Simulation summary

a coherently strained Re film on bare cubic TaN(100) was studied in RPBE (remark: the same calculation in r2SCAN+rVV10 missed its lab check on wetting; includes a change of the substrate itself; a form with a torn or sheared substrate is lower; a soft, vacancy-free slab, unlike the real crystal; the slab's layers can slide, which moves energies by 0.2 eV), where its incremental formation energy per atom of layer 3 vs. unstrained bulk metal equals 0.27 eV.
Within r²SCAN+rVV10, pseudomorphic Ru on Ti(0001) (remark: this method missed its lab check on wetting; the slab's magnetism may be an artefact) is found to have an incremental formation energy per atom of layer 3 vs. unstrained bulk metal of 0.22 eV.